DFT results

* FeWB2 in Pnma, +1% uniaxial strain parallel to [001]: r2SCAN longest Fe–neighbour distance in the first coordination sphere 2.075 Å, avg. transverse strain εT -0.268 %
* Pb4Sn3SeTe6 in C2/m: r2SCAN mean atomic volume 33.1 A^3/atom